Simulation summary

formula; symmetry; case; theory; remark; result
Ru3RhAl4; Fmmm; -; r2SCAN meta-GGA; -; V/N 13.2 Å3/atom
ZrNi2Sn; P6_3/mmc; (10-10) slab, t_film = 7.3 Å; HSEsol; -; E_vac − E_F 3.84 eV
Ta2W3Mo2; -; (10-11) slab, approximately 11 Å thick, indexed in the ordered unit cell, with Nb on the outermost Ta sites; r2SCAN meta-GGA; -; E_vac − E_F 3.78 eV
ZrNiGe; P6_3mc; (11-20) slab, t_film = 8.1 Å; r2SCAN+rVV10; -; density of states N(E) averaged over approximately E_F ± 0.2 eV 0.522 states/eV per atom
YCu4Al2; I4/mmm; (101) slab, t_film = 7.9 Å; WC; -; computed E_gap 0.00 eV
Cu2Sn3; R-3c; (0001) surface, 5.2 Å film; DFT (PBEsol); -; E_vac − E_F 4.14 eV
CsTiSeS2; P-1; -; DFT (PBEsol); -; bulk modulus B_0 19 GPa
Ca2Cu4ZnSi3; P-4m2; neutral Si vacancy (4-fold site), 30-atom cell, from the pure elements; PET-OMAD-S (machine-learned potential); -; E_form 2.06 eV
Pd3Cu3In2; Pmmm; Pt_{Pd} center (site 2 of 3), 1 in every 12 substituted; HSE06 hybrid DFT; -; ΔE_sub -0.01 eV
Ba2Ca2PBiO; I4mm; neutral V_{Ba} center (14-fold site), 35-atom simulation cell; vdW-DF2; doubtful: the moment doesn't fit the electron count, so bands are partly filled on this k-mesh; "computed largest energy gap near the Fermi level 0.695 eV; computed gap between the highest occupied and lowest unoccupied levels 0.000 eV"
Mg4Pd5Bi4; R3m; -; rev-vdW-DF2; doubtful: it includes the strain energy of another functional's geometry; heat of formation -0.39 eV/atom
Ru3PtAl4; Pmmm; Cd_{Al} center (next to 6 Al and 8 Ru), 1 in every 16 substituted; OFR2; -; density of states N(E) averaged over approximately E_F ± 0.4 eV 0.576 states/eV per atom
Ag2TeI6; P-31m; -; r2SCAN meta-GGA; doubtful; average electron effective mass 0.66 m₀
RhCo2Ni; P4mm; neutral Rh_{Co} center (next to 8 Co and 4 Ni), 32-atom simulation cell; r2SCAN meta-GGA; -; "density of states N(E) averaged over approximately E_F ± 0.4 eV 0.942 states/eV per atom; spin polarization near the Fermi level -58.84 %; total magnetization of the cell 42.73 μ_B; max. atomic spin moment m_s 2.042 μ_B"
Heusler TiRu2Si; -; (110) slab, t_film = 18.9 Å; DFT-LDA; doubtful: it includes the strain energy of another functional's geometry; surface energy γ 2.90 J/m²
Zn3SeTe2; P6_3mc; (10-10) slab, t_film = 10.9 Å; HSE06 hybrid DFT; -; "⟨d_NN⟩ 2.527 Å; distance between the top and bottom atomic planes of the slab 9.227 Å; min. internuclear distance 2.336 Å"